DFT results

r²SCAN predicts that KNa$_4$CuO$_2$Te (P4/mmm, #123) has a splitting of the top two valence bands of 0.00 eV.
r²SCAN+rVV10 predicts that Zn$_2$(O$_2$)F$_4$ (C2/m, #12) has an elastic modulus c$_{44}$ of 27.3 GPa, an elastic modulus c$_{55}$ of 5.8 GPa, an elastic modulus c$_{66}$ of 2.1 GPa, an elastic modulus c$_{15}$ of 0.2 GPa, an elastic modulus c$_{25}$ of 3.9 GPa and an elastic modulus c$_{35}$ of 13.4 GPa.
r²SCAN shifted to the HSE06 gap predicts that YBi(BO3)2 (R-3) has a lowest photon energy with direct absorption coefficient α$_{dir}$ ≥ 1 μm⁻¹ of 5.27 eV, a theoretical absorption onset relative to the band gap of 0.11 eV, a lowest photon energy with direct absorption coefficient α$_{dir}$ ≥ 10 μm⁻¹ of 5.42 eV, a coefficient of direct absorption for 589 nm light of 0.00 per μm and a limiting efficiency of a 0.5-micrometre-thick solar cell based on the direct absorption spectrum of 0.0 %.
r²SCAN predicts that YPdAu$_2$ (Pmmn, #59) has a ρλ product along the least favorable axis of 21.2 ×10⁻¹⁶ Ω m².
HSE predicts that Ra3Sc2O5F2 (I4/mmm) has a theoretical bandgap of 4.84 eV.
r²SCAN predicts that V2MnFeIr2Al2 (P-4m2) has a mean V Bader volume of 9.1 Å^3, a mean Mn Bader volume of 13.1 Å^3, a mean Fe Bader volume of 13.2 Å^3, a mean Ir Bader volume of 24.2 Å^3 and a mean Al Bader volume of 4.9 Å^3.
HSE predicts that Na2BaMg(PO4)2 (P-3m1) has a theoretical minimum direct energy gap of 6.91 eV and a theoretical band gap in the presence of spin-orbit coupling of 6.88 eV.
r²SCAN+U gives Sr$_3$CaMnTi$_3$O$_{12}$ (Pma2, #28) a theoretical bandgap of 1.40 eV.
r²SCAN+rVV10 predicts that Li$_2$(O$_2$)Br$_2$ (C2/m, #12) has a number of 4p electrons per bromine atom in filled states of 5.7, a centre of gravity of the occupied Br 4p states with respect to the top of the valence band of -1.20 eV, a number of 2p electrons per oxygen atom in filled states of 3.7 and a centre of gravity of the occupied O 2p states with respect to the top of the valence band of -5.46 eV.
HSE gives TlCu$_2$TeCl$_8$ (P$\bar{1}$, #2) a theoretical bandgap of 0.71 eV.
r²SCAN gives Li$_4$SrCu$_3$F$_{12}$ (Im$\bar{3}$, #204) a magnetic moment on the copper atom of 0.76 μ_B and a magnetic moment on the fluorine atom of 0.06 μ_B.
r²SCAN predicts that CuPdF$_4$ (P2$_1$/c, #14) has an elastic modulus c$_{44}$ of 14.2 GPa, an elastic modulus c$_{55}$ of 9.0 GPa, an elastic modulus c$_{66}$ of 48.9 GPa, an elastic modulus c$_{15}$ of -0.6 GPa, an elastic modulus c$_{25}$ of -4.5 GPa and an elastic modulus c$_{35}$ of 1.2 GPa.